The band of the rock of CH3 bonded to Hf (mixed with the motion of the slab's own bonds; 3 modes per cell) at the reacting site after the step O-H* + Hf(MeCp)2Me(OMe) → O-Hf(MeCp)Me(OMe)* + MeCpH on α-cristobalite SiO2(101) with 4.9 single silanols per nm² (1.6 nm² cell) was studied in rev-vdW-DF2 (remark: such values missed their lab check in r2SCAN+rVV10; the product may have lower forms; less sure, as it couples to atoms that were held), where its intensity-weighted average harmonic wavenumber equals 539 cm^-1.
Within rev-vdW-DF2, the band of the antisymmetric N-H stretch of weakly hydrogen-bonded NH2 bonded to Hf and Si (one mode per cell) at the reacting site after the step N-H* + HfCl4 → N-HfCl3* + HCl on β-Si₃N₄(0001) with NH₂ and NH coverages of 6.0 and 6.0 nm⁻² (lateral cell size 1.5 nm²) (remark: such values missed their lab check in r2SCAN+rVV10; the product may have lower forms) is found to have a harmonic vibrational frequency of 3447 cm^-1.